{"compound": "Zn4MnTe4S", "space_group": "I-4", "method": "r²SCAN+rVV10", "largest atomic moment [μB]": 4.33, "magnetisation [T]": 0.00, "lead of parallel spins over the best other order [meV per magnetic atom]": -4}
{"compound": "W3Al2GeSi3", "space_group": "C2", "method": "r2SCAN meta-GGA", "mean energy of a set of vacancies [eV]": 2.12}
{"compound": "Mg4Sb2O9", "space_group": "P-1", "method": "HSE06 hybrid DFT", "computed band gap [eV]": 4.21}
{"compound": "Zr48Si15Bi", "space_group": "P1", "system": "dilute Bi solute", "method": "r2SCAN meta-GGA", "heat of solution of the dopant [eV]": -1.15, "heat of solution of the dopant at saturation [eV]": 0.33, "change of volume by one atom of the dopant [Å³]": 13.9, "binding energy of the dopant with a vacancy [eV]": -0.01}
{"compound": "PbBa2B6O12", "space_group": "R-3c", "method": "r²SCAN+rVV10", "density [g/cm³]": 4.48, "energy above competing phases [meV/atom]": 28, "cohesive energy [eV/atom]": 6.50}
{"compound": "W4CuLa2LiO16", "space_group": "P1", "method": "HSE06 hybrid DFT", "computed band gap [eV]": 2.90}
{"compound": "monoclinic perovskite ScBiO3", "method": "DD-r²SCANH with spin-orbit coupling", "computed band gap [eV]": 4.19}
{"compound": "TiHg3O2F6", "space_group": "R-3m", "method": "HSE06+D3", "computed band gap [eV]": 2.61}
{"compound": "Bi5Ba8S", "space_group": "I-4", "method": "r²SCAN+rVV10", "energy of formation [eV per atom]": -1.34}
{"compound": "NiLaSb2", "space_group": "P4/nmm", "method": "r²SCAN+rVV10", "density [g/cm³]": 7.54, "energy above competing phases [meV/atom]": 36, "cohesive energy [eV/atom]": 4.54, "states at Fermi level [per eV per atom]": 0.65}
{"compound": "MgB7", "space_group": "Imma", "system": "Fe interstitial defect", "method": "r²SCAN, against HSE06's band edges", "defect's donor level, below the conduction-band bottom [eV]": 0.82, "defect's acceptor level, above the valence-band top [eV]": 2.11, "defect's deepest level, from the nearer band edge [eV]": 0.82}
{"compound": "Sc5As2Te", "space_group": "Pnma", "method": "r²SCAN+rVV10", "volume [Å³ per atom]": 20.8}
{"compound": "ThGeTe4", "space_group": "Cmc21", "method": "r²SCAN+rVV10", "net moment [μB per atom]": 0.00}
{"compound": "Cd5Ag5Mg2", "space_group": "C2/m", "method": "r2SCAN meta-GGA", "energy of formation [eV per atom]": -0.10}
{"compound": "InPd7Si2", "space_group": "I4/mmm", "system": "neutral Pd vacancy, at the Pd-rich extreme", "method": "r2SCAN meta-GGA", "defect formation energy [eV]": 1.17}
{"compound": "Ru16BiBa7O48", "space_group": "P31m", "method": "r2SCAN meta-GGA", "remark": "the magnetic order is undecided", "net moment [μB per atom]": 0.01}
{"compound": "Au7Ag3", "space_group": "C2/m", "method": "r2SCAN meta-GGA", "density [g/cm³]": 16.22, "energy above competing phases [meV/atom]": 0, "cohesive energy [eV/atom]": 3.32, "states at Fermi level [per eV per atom]": 0.25}
{"compound": "ScTi2O5", "space_group": "C2/c", "method": "r2SCAN meta-GGA", "bulk modulus [GPa]": 198}
{"compound": "ZnBaF4", "space_group": "Cmc21", "method": "r²SCAN+rVV10", "density [g/cm³]": 5.32, "energy above competing phases [meV/atom]": 6, "cohesive energy [eV/atom]": 4.67}
{"compound": "Bi15ScZr8O40", "space_group": "P1", "method": "r²SCAN, without spin-orbit coupling, averaged at 300 K, over all directions", "mean hole mass [mₑ]": 1.41}
{"compound": "AlSO4F", "space_group": "P-1", "method": "HSE06 hybrid DFT", "computed least direct gap [eV]": 8.73}
{"compound": "HgMg3S4", "space_group": "P-43m", "method": "HSE06 hybrid DFT", "computed least direct gap [eV]": 2.99, "density [g/cm³]": 3.56, "energy above competing phases [meV/atom]": 17}
{"compound": "Pt5Fe", "space_group": "Cmmm", "method": "r2SCAN meta-GGA", "mean energy of a set of vacancies [eV]": 0.97}
{"compound": "PbSr6O8", "space_group": "Fm-3m", "method": "r2SCAN meta-GGA", "net moment [μB per atom]": 0.00}
{"compound": "ScBi7K16Cl40", "space_group": "Cm", "method": "HSEsol", "computed band gap with spin-orbit coupling [eV]": 3.62, "density [g/cm³]": 3.45, "energy above competing phases [meV/atom]": 5}
{"compound": "SrNi2Ge", "space_group": "P63/mmc", "method": "DFT (PBEsol)", "bulk modulus [GPa]": 80}
{"compound": "VMg2BiO6(130) surface", "space_group": "Cmcm", "method": "band alignment (HSE06, as a correction to r²SCAN)", "barrier for electrons from cubic SiC by HSE06 [eV]": 1.74, "barrier for holes from cubic SiC by HSE06 [eV]": 0.78, "limiting barrier from cubic SiC by HSE06 at the most stable face [eV]": 0.78}
{"compound": "AlSe", "space_group": "P63/mmc", "method": "HSE06 hybrid DFT", "computed band gap [eV]": 1.81}
{"compound": "La2C2Se", "space_group": "C2/c", "system": "anion: C", "method": "r2SCAN meta-GGA", "energy of hydrolysis to CH4 [eV per H₂O]": -3.45}
{"compound": "Mn2BaO4(101) surface", "space_group": "Pbcm", "method": "r²SCAN+rVV10", "surface energy [J/m²]": 0.94}
{"compound": "ZnHgMg2S4", "space_group": "I-42m", "system": "neutral S vacancy", "method": "r2SCAN meta-GGA", "change of the net moment by a vacancy [μB]": 0.00}
{"compound": "ZrHgS2", "space_group": "P-1", "method": "vdW-DF3-opt2", "net moment [μB per atom]": 0.00}